We ran RPBE//rev-vdW-DF2 on CNH2* on Si-terminated C54-TiSi2(111) (remark: the same calculation in rev-vdW-DF2 missed its lab check) and found that its formation energy w.r.t. CH4(g) + NH3(g) + H2(g) is 2.55 eV.
We ran HSE06 ΔSCF on r²SCAN+rVV10 geometries on an O atom (bonded to Ru, and to Zn of the surface) of intact adsorbed RuO4 on bare amorphous InGaZnO4 (coverage 0.86 per nm²) (remark: not checked against measurements; one small patch, and a learned potential made the glass; less sure, as electrons probably drifted into a level that the hole pulls down) and found that its O 1s BE shift (reference: O attached to Ru in RuO4 vapor) is -2.27 eV.
When H elimination from cyclo[CH2CHCHCHCHCH]* to give C6H6* and H* on the (111) facet of Ni is calculated with rev-vdW-DF2 (remark: this method missed its lab check), the Ea from the adsorbed reactant is 0.34 eV.
We ran PBEsol on HSE06 geometries on a vacancy of N in Si2N2O [Cmc21] (charge -2, spin 1/2, about C1 symmetry, nucleus: Si with 1 O at 1.72 Å, 2 N at 1.88 to 1.98 Å and 2 Si at 2.36 to 2.37 Å, with the most spin) (remark: the isotropic part lacks core polarization) and found that its A_iso(²⁹Si) is -395 MHz and its ²⁹Si dipolar hyperfine coupling T (A∥ = a_iso + 2T) is -20.8 MHz.
We ran rev-vdW-DF2 on r²SCAN+rVV10 geometries on isolated Fe atom on substrate-free 1T-TiS2 single layer with a cross-layer S vacancy pair on nearest-neighbour top and bottom sites (remark: the same calculation in r2SCAN+rVV10 missed its lab check; includes a lasting relaxation of the sheet; the empty opening is metastable) and found that its E_sheet + E_free atom − E_sheet+atom at the most stable site is 4.43 eV, its energy at the top of the pass-through barrier, relative to the atom far from the sheet is -2.78 eV, its energy at the most stable site relative to an adatom on the pristine sheet is 0.02 eV and its energy change from an adatom on the pristine sheet to the transition state for crossing the sheet is 1.67 eV.
When Zr(NMe2)4 adsorbed on a free monolayer of MoS2 (associative (non-dissociative) adsorption at 0.72 nm⁻²) is calculated with r²SCAN+rVV10, the length of the shortest adsorbate-to-surface Zr-S bond is 3.35 Å and the largest change in Zr-N bond length on adsorption is 0.028 Å.
We ran PBE0-D3(BJ) on gaseous [BCl2(OtBu)]2 and found that its dipole moment is 0.00 D, its orbital energy of the HOMO is -8.25 eV, its calculated HOMO-LUMO energy gap is 8.01 eV, its ZPE correction to the electronic energy is 708.3 kJ/mol, its S° at T = 298 K is 578 J/(mol K) and its strongest IR band position (harmonic) is 961 cm-1.
We ran r²SCAN+rVV10//rev-vdW-DF2 on the reaction Cu(acac)2* → Cu(acac)* + acac* on Al-terminated θ-CuAl2(001) precovered with 1.1 acac per nm² (1.83 nm² cell, acac: acetylacetonate) (remark: the same calculation in rev-vdW-DF2 missed its lab check on clean surfaces' barriers; the barrier may be far too high, as the path may not begin at the reactant's lowest pose; the surface itself rearranges; the clean surface's value is doubtful; it binds differently on the clean surface) and found that its change in transition-state energy from the clean surface, with both energies relative to the gas is 0.74 eV.
We ran r2SCAN on S on N's site next to a vacancy of N in wurtzite AlN [P63mc] (charge 0, atom: S with 4 Al at 2.21 to 2.31 Å, part of the defect) and found that its ground-state partial charge on sulfur from Bader analysis is -1.70 e.
When the reaction SiMe3(NHSiMe3) → C6H18NSi2* + H* (by C-H scission; SiMe3(NHSiMe3) = hexamethyldisilazane) on W(110) (clean surface) (supercell area 1.13 nm², p_gas = 10 Pa) is calculated with transition-state theory on r²SCAN+rVV10 (remark: this method missed its lab check on sticking probabilities), the Arrhenius activation energy at 250 °C, relative to the adsorbed state is 0.13 eV, the log10 of the attempt frequency for reaction from the adsorbed state in s⁻¹ at 250 °C is 12.4, the log10 of the first-order rate constant for reaction of the adsorbed species, in s⁻¹, at 250 °C is 11.2, the decadic logarithm of the reverse reaction rate constant, k in s⁻¹, at 250 °C is -3.9 and the log10 of the reaction probability at 250 °C is 0.0.
When fcc Ir asymmetric Σ75 grain boundary (3 -4 0)/(2 -11 10) (52.2°) with interstitial O (site 42 of 132, sorted from most to least stable with an ML potential, 0.9 solute atoms nm⁻²) is calculated with r2SCAN, the shortest O–Ir interatomic distance is 1.97 Å, the O solute Bader net charge is -0.93 e and the oxygen solute atomic volume from Voronoi tessellation is 11.4 Å^3.
We ran PBEsol on the band of the bend of GeH bonded to Ge and two Si (2 modes per cell) at the reacting site after the step SbH3(g) → SbH2* + H* (at the two atoms of one dimer (bare Ge and bare Ge)) on Si(001)-(2×1) slab with the remaining surface sites passivated by hydrogen (cell covering 2.4 square nanometres) (remark: not checked against measurements; the product may have lower forms; rough, from few k-points) and found that its per-cell infrared absorption intensity summed over x and y in the surface plane is 640 km/mol.
We ran transition-state theory on HSE06-D3(BJ)//r²SCAN+rVV10 on the reaction N-H* + Hf(NEtMe)4 → N-Hf(NEtMe)3* + HNEtMe (Hf(NEtMe)4 = tetrakis(ethylmethylamido)hafnium) at a full inhibitor layer of butanal (bound by butanal → C4H8O*; 0.9 per nm²) on amorphous Si3N4 with 4.3×10¹⁴ cm⁻² NH2 and 4.3×10¹⁴ cm⁻² NH (supercell area 1.16 nm², p_gas = 10 Pa) (remark: not checked against measurements; crowded by its periodic images; its edge-sharing tetrahedra may be unusually reactive; one patch of a glass that a learned potential made; the slab has a lower form; with estimated vibrations) and found that its log10 of the net rate per site in s⁻¹ at 150 °C, ignoring competing reactions is 3.6, its log10 of the net rate per site in s⁻¹ at 250 °C, ignoring competing reactions is 2.0 and its log10 of the net rate per site in s⁻¹ at 350 °C, ignoring competing reactions is 0.8.
When [Co(C4H13N3)(H2O)3]2+ in water (octahedral, quartet, ligand bound by 3 amine N; ligand, in any protonation state: diethylenetriamine) is calculated with B3LYP-D4/C-PCM with 12 explicit outer waters, the mean coordination bond length ⟨Co–N(amine)⟩ is 2.161 Å, the average Co–OH₂ bond length is 2.188 Å, the H-bond count with outer waters (solute as donor) is 8 and the hydrogen-bond number NHB (donor: outer waters, acceptor: solute) is 3.
We ran LC-ωPBE-D3(BJ)/SMD//B3LYP-D4 on the SiH(NH2)2–NHSiH3 + H3PO4 reaction in water (Si–N cleavage, cluster model of H-rich nitride or polysilazane) (3 additional explicit water molecules, 1 M etchant, associative mechanism) (remark: this method missed its lab check; the change with temperature is unreliable; probably overstates the barrier, as another protonated group would leave first; ωB97M-V's Si-N barriers are far below those from measured etch rates) and found that its log10 of the pseudo-first-order Eyring rate constant per bond in s⁻¹ at 80 °C and 1 mol/L etchant is 9.4 and its log10 of the pseudo-first-order Eyring rate constant per bond in s⁻¹ at 160 °C and 1 mol/L etchant is 9.4.
When Al-doped monoclinic ZrO2 (P21/c) with Al on 6.25% of cation sites and charge-compensating vacancies on 1.56% of O sites (polar-phase (001) in-plane lattice, ε∥ = -3%, this phase in its lowest-energy epitaxial orientation, single quasirandom Zr30Al2O63 supercell) is calculated with LDA (remark: not checked against measurements), the one third of the trace of the static dielectric tensor at fixed strain is 18.5, the static εzz at fixed strain, z along the film normal, the long axis along z and the twofold axis normal to z is 15.8, the mean optical dielectric constant is 5.22, the minimum principal static dielectric constant (clamped, constant strain) is 15.5, the intermediate principal component of the static permittivity tensor (clamped) is 19.0 and the maximum principal value of the clamped static dielectric tensor (constant strain) is 21.1.